First-principles data

transition-state theory on r2SCAN+rVV10 predicts that the reaction [C4H12NSi]* + Mo(cht)(CO)3 → [C4H12NSi]Mo(cht)(CO)2* + CO (Mo(cht)(CO)3 = tricarbonyl(cycloheptatriene)molybdenum) at a full inhibitor layer of bis(dimethylamino)dimethylsilane (bound by SiMe2(NMe2)2 + H* → SiC4H12N* + C2H7N; 1.8 per nm²) on amorphous Al2O3 surface with an OH density of 7.2 nm⁻² (A = 1.11 nm², P = 10 Pa) (remark: not checked against measurements; a spectator ligand has slipped on or left its metal; an unconfirmed saddle; one patch of a glass that a learned potential made; the slab has a lower form; with estimated vibrations) has a log10 of the net turnover frequency in s⁻¹ at 150 °C, neglecting competing reactions of -16.5, a log10 of the net turnover frequency in s⁻¹ at 250 °C, neglecting competing reactions of -13.7 and a log10 of the net turnover frequency in s⁻¹ at 350 °C, neglecting competing reactions of -11.9.
transition-state theory on optB88-vdW//r2SCAN+rVV10 gives the reaction RuO4 → RuO3* + O* at a full inhibitor layer of HCOOH (bound by HCOOH → CHO2* + ½ H2; 5.6 per nm²) on bare TiN(100) surface (A = 1.78 nm², P = 10 Pa) (remark: not checked against measurements; a product has no bond to the surface, and might desorb; its electronic state is in doubt; the adsorbed precursor is ionized, so this holds only at about one per cell; the product can fall back, so it assumes a further step that takes 1 s; with estimated vibrations) a log10 of the net turnover frequency in s⁻¹ at 150 °C, neglecting competing reactions of -11.5, a log10 of the net turnover frequency in s⁻¹ at 250 °C, neglecting competing reactions of -11.8 and a log10 of the net turnover frequency in s⁻¹ at 350 °C, neglecting competing reactions of -11.9.
transition-state theory on optB88-vdW//r2SCAN+rVV10 predicts that the reaction Ru(chd)(CO)3 → Ru(chd)(CO)2* + CO* (Ru(chd)(CO)3 = tricarbonyl(1,3-cyclohexadiene)ruthenium) at a full inhibitor layer of 3-hexyne (bound by hexyne → C6H9* + ½ H2; 3.2 per nm²), less one molecule per cell, on clean Ru(0001) (A = 1.57 nm², P = 10 Pa) (remark: not checked against measurements; from a constrained structure, not a true saddle; other bonds change too; the inhibitors move aside, over an unknown barrier; the rate leaves out the wait in a deeper state, so may be far too fast; the top may be a constrained point on the way into the layer; with estimated vibrations) has a log10 of the net turnover frequency in s⁻¹ at 150 °C, neglecting competing reactions of -3.1, a log10 of the net turnover frequency in s⁻¹ at 250 °C, neglecting competing reactions of -3.2 and a log10 of the net turnover frequency in s⁻¹ at 350 °C, neglecting competing reactions of -3.3.
transition-state theory on r2SCAN+rVV10 gives the reaction N-H* + Hf(MeCp)2Me(OMe) → N-Hf(MeCp)2Me* + MeOH (Hf(MeCp)2Me(OMe) = methoxo(methyl)bis(methylcyclopentadienyl)hafnium) at a full inhibitor layer of acetylacetone (enol) (bound by Hacac + NH2* → C5H7O2* + NH3; 3.4 per nm²) on NH2/NH-terminated amorphous Si3N4 (4.3 NH2/nm², 4.3 NH/nm²) (A = 1.16 nm², P = 10 Pa) (remark: not checked against measurements; from a constrained structure, not a true saddle; its edge-sharing tetrahedra may be unusually reactive; one patch of a glass that a learned potential made; the final products' energy is unknown; the slab has a lower form; with estimated vibrations) a log10 of the net turnover frequency in s⁻¹ at 150 °C, neglecting competing reactions of -96.8, a log10 of the net turnover frequency in s⁻¹ at 250 °C, neglecting competing reactions of -79.3 and a log10 of the net turnover frequency in s⁻¹ at 350 °C, neglecting competing reactions of -67.4.
transition-state theory on optB88-vdW//r2SCAN+rVV10 gives the reaction MoCl5 → MoCl4* + Cl* at a full inhibitor layer of benzaldehyde (bound by benzaldehyde → C7H5O* + ½ H2; 2.0 per nm²) on bare Mo(110) (1.54 nm² cell, gas at 10 Pa) (remark: not checked against measurements; an upper limit; other bonds change too; the inhibitors move aside, over an unknown barrier; with estimated vibrations) a log10 of the net turnover frequency in s⁻¹ at 250 °C, neglecting competing reactions of 4.1, a log10 of the net turnover frequency in s⁻¹ at 400 °C, neglecting competing reactions of 4.1 and a log10 of the net turnover frequency in s⁻¹ at 550 °C, neglecting competing reactions of 4.0.
transition-state theory on optB88-vdW//r2SCAN+rVV10 predicts that the reaction O-H* + Hf(MeCp)2Me(OMe) → O-Hf(MeCp)2Me* + MeOH (Hf(MeCp)2Me(OMe) = methoxo(methyl)bis(methylcyclopentadienyl)hafnium) at a full inhibitor layer of bis(dimethylamino)dimethylsilane (bound by SiMe2(NMe2)2 + H* → SiC4H12N* + C2H7N; 1.7 per nm²) on amorphous HfO2 surface with an OH density of 6.7 nm⁻² (A = 1.19 nm², P = 10 Pa) (remark: not checked against measurements; a product has no bond to the surface, and might desorb; a surface atom is drawn up, over an unknown barrier; from a constrained structure, not a true saddle; one patch of a glass that a learned potential made; with estimated vibrations) has a log10 of the net turnover frequency in s⁻¹ at 150 °C, neglecting competing reactions of -15.7, a log10 of the net turnover frequency in s⁻¹ at 250 °C, neglecting competing reactions of -13.5 and a log10 of the net turnover frequency in s⁻¹ at 350 °C, neglecting competing reactions of -12.0.
transition-state theory on optB88-vdW//r2SCAN+rVV10 gives the reaction O-H* + B2H6 → O-BH2* + BH3* + H2 (with further changes of bonds) on a-Si2N2O surface with 1.7 NH2 nm⁻², 3.4 OH nm⁻² and 3.4 NH nm⁻² (A = 1.18 nm², P = 10 Pa) (remark: r2SCAN+rVV10 missed its lab check on sticking probabilities; a lower path may exist; its edge-sharing tetrahedra may be unusually reactive; one patch of a glass that a learned potential made; other bonds change too; the slab has a lower form) a log10 of the net turnover frequency in s⁻¹ at 150 °C, neglecting competing reactions of -4.2, a log10 of the net turnover frequency in s⁻¹ at 250 °C, neglecting competing reactions of -3.2, a log10 of the net turnover frequency in s⁻¹ at 350 °C, neglecting competing reactions of -2.5 and a log10 of the net turnover frequency in s⁻¹ at 450 °C, neglecting competing reactions of -2.0.
transition-state theory on r2SCAN+rVV10 gives the reaction O-H* + Hf(NO3)4 → O-Hf(NO3)3* + HNO3 at a full inhibitor layer of bis(dimethylamino)dimethylsilane (bound by SiMe2(NMe2)2 + H* → SiC4H12N* + C2H7N; 2.1 per nm²) on amorphous SiO2 surface with an OH density of 4.1 nm⁻² (A = 1.45 nm², P = 10 Pa) (remark: not checked against measurements; from a constrained structure, not a true saddle; one patch of a glass that a learned potential made; the slab has a lower form; with estimated vibrations) a log10 of the net turnover frequency in s⁻¹ at 150 °C, neglecting competing reactions of -6.1, a log10 of the net turnover frequency in s⁻¹ at 250 °C, neglecting competing reactions of -4.8 and a log10 of the net turnover frequency in s⁻¹ at 350 °C, neglecting competing reactions of -4.2.